r²SCAN+rVV10 run on P-6m2 TaN(10-11) on R3m MoS2(0001) (remark: this method failed a lab check: work of separation) finished: work of separation = 1.96 J/m²
r²SCAN+rVV10 run on I-42d AgGaTe2(101) on P-4m2 AlGaAs2(100) [zincblende (110)] finished: work of separation = 0.67 J/m², shortest distance across = 2.46 Å, interface dipole = 0.05 eV
r²SCAN+rVV10 run on Y2Si2O7(010) grown on InSb(110) finished: work of separation = 0.55 J/m², shortest distance across = 2.17 Å, interface dipole = -1.88 eV
r²SCAN+rVV10 run on CoAl(110)/B-ended Ta2B(001) finished: work of separation = 4.25 J/m², work of adhesion (at most twice the metal's surface energy) = 4.25 J/m², contact angle = 54 degrees, spacing = 1.52 Å
r²SCAN+rVV10 run on Ti(0001)/YF3(001) (remark: this method failed a lab check: a work of adhesion's change between two substrates) finished: work of separation = 1.47 J/m², work of adhesion (at most twice the metal's surface energy) = 1.47 J/m², contact angle = 113 degrees
r²SCAN+rVV10 run on Cr2AlC(0001) grown on InSe(0001) [P63/mmc] (remark: this method failed a lab check: work of separation) finished: work of separation = 1.73 J/m²
r²SCAN+rVV10 run on SrPd2(110) grown on CoSi(110) finished: work of separation = 2.92 J/m², shortest distance across = 2.25 Å, contact potential = -1.22 eV
r²SCAN+rVV10 run on Nb(110)/TiN(110) finished: work of separation = 3.78 J/m², work of adhesion (at most twice the metal's surface energy) = 3.78 J/m², contact angle = 58 degrees, spacing = 1.92 Å
r²SCAN+rVV10 run on PtTe(0001) grown on tetragonal ZrO2(001) (remark: this method failed a lab check: work of separation) finished: work of separation = 0.41 J/m²
r²SCAN+rVV10 run on P-6m2 WN(10-10) on P-4m2 HgCdTe2(001) [zincblende (100)] (remark: this method failed a lab check: work of separation) finished: work of separation = 0.36 J/m²
r²SCAN+rVV10 run on Sb2S3(100) grown on Cu2ZnGeS4(001) finished: work of separation = 0.38 J/m², shortest distance across = 2.23 Å, interface dipole = -0.49 eV
r²SCAN+rVV10 run on BAs(110) grown on PtP2(110) finished: work of separation = 2.17 J/m², shortest distance across = 1.96 Å, interface dipole = 0.06 eV
r²SCAN+rVV10 run on MoP(10-11) grown on NbAs(103) finished: work of separation = 2.57 J/m², shortest distance across = 2.48 Å, contact potential = -0.29 eV
r²SCAN+rVV10 run on Ga2AsP(100) [zincblende (110)] grown on Ca3SiO(100) finished: work of separation = 1.41 J/m², shortest distance across = 2.25 Å, interface dipole = 2.78 eV
r²SCAN+rVV10 run on LaN(100) grown on BeO(10-10) finished: work of separation = 0.81 J/m², shortest distance across = 1.66 Å, interface dipole = -1.27 eV
r²SCAN+rVV10 run on Fm-3m VH2(111) on Fm-3m BaF2(111) (remark: this method failed a lab check: work of separation) finished: work of separation = 0.35 J/m²